In$_{15}$NiSe$_{16}$ (P3m1, trigonal); r²SCAN+rVV10; cell length a: 8.041 angstrom; unit-cell edge length c: 16.47 angstrom
ZrGe (Pnma), Si substituting for Ge, 1 in 16; LDA (remark: doubtful: it includes the strain energy of another functional's geometry); substitutional energy: -0.20 eV
VPd$_{6}$In (P4/mmm, tetragonal); WC; DOS near E$_{F}$ (about ±0.4 eV): 0.730 states/eV per atom; spin polarization near E$_{F}$: 32.80 %; highest spin moment of any atom: 0.650 μ_B
WRh$_{5}$(10$\bar{1}$0) (P$\bar{6}$2m, hexagonal), slab thickness = 12.2 Å; r2SCAN; calculated bandgap: 0.00 eV
Chevrel-phase Mo$_{3}$S$_{4}$, Cr substituting for Mo (Cr$_{Mo}$), on 1 of 12 sublattice sites; r²SCAN-L (remark: doubtful: it includes the strain energy of another functional's geometry); substitutional energy: 0.33 eV
CuAu-ordered CuAlSe2 (P-4m2); HSE06+D3(BJ); calculated largest eigenvalue gap in the neighborhood of the Fermi level: 2.145 eV; calculated electronic gap between occupied and empty levels: 2.145 eV [experimental value: CuAlSe2 (I-42d): band gap 2.72 eV (298 K, direct)]
CsYCdBr$_{6}$ (P312, trigonal); HSE06; ΔE$_{f}$: -1.80 eV atom⁻¹
Fr$_{2}$LiAlF$_{6}$ (P$\bar{3}$m1, trigonal), Ba substituting for Fr (Ba$_{Fr}$), on 1 of 6 sublattice sites; LDA (remark: doubtful); M$_{tot}$ per cell: 0.406 μ_B; highest spin moment of any atom: 0.019 μ_B